With r2SCAN, we obtain for LiMg2CuGe2 [P-4m2] a ΔE<sub>f</sub> of -0.23 eV atom⁻¹. Calculations on Ag<sub>4</sub>Tc<sub>2</sub>La<sub>13</sub> [Immm] (without spin polarization) with r2SCAN yield a ΔE<sub>f</sub> of -0.09 eV atom⁻¹. With PBE, we obtain for RhLaS<sub>3</sub> [Pnma] a ρ of 5.72 g/cm³ and a crystal binding energy relative to isolated atoms of 5.17 eV atom⁻¹. With r2SCAN, we obtain for SbCN<sub>3</sub> [R-3c] a ΔE<sub>f</sub> of 0.31 eV atom⁻¹. Calculations on AlTi<sub>6</sub>Ge [P4/mmm] with r2SCAN yield an average volume per atom of 16.2 A^3/atom. With r2SCAN, we obtain for ScNi4Be [Cmmm] a net magnetic moment μ of 0.00 Bohr magnetons per atom. Calculations on LaTiTaO6 [Cc] with r2SCAN yield a ρ of 6.69 g/cm³, an energy relative to competing phases of 23 meV/atom and a crystal binding energy relative to isolated atoms of 7.19 eV atom⁻¹. With r2SCAN, we obtain for Pd<sub>3</sub>F<sub>10</sub> [C2/m] an average volume per atom of 14.1 A^3/atom.